a polar o-phase (Pca21) HfO2 (011) film with 8 layers of metal ions and vacuum on both sides (polar axis along c, 1 H2O adsorbed on each surface and 1 H⁺ transferred from the positive to the negative surface per 37 Å² cell) was studied in r2SCAN+rVV10 (remark: not checked against measurements), where its surface energy γ (mean of both faces, relative to the crystal and free H2O at 0 K) equals 1.1 J m⁻², its energy with respect to the bulk monoclinic (P21/c) phase and isolated H2O at 0 K equals 361.4 meV per cation and its relative energy of the parent bulk polymorph, referenced to bulk monoclinic P21/c equals 44.8 meV per cation.